DFT results

r2SCAN predicts that Th5Fe19P12 (C2/m) has an average Bader volume of Th of 19.8 Å³, an average Bader volume of Fe of 11.4 Å³ and an average Bader volume of P of 16.8 Å³.
r2SCAN gives Ir12CoMn3 (P4/mmm, tetragonal) an average Bader volume of Mn of 8.9 Å³, an average Bader volume of Co of 9.3 Å³ and an average Bader volume of Ir of 15.4 Å³.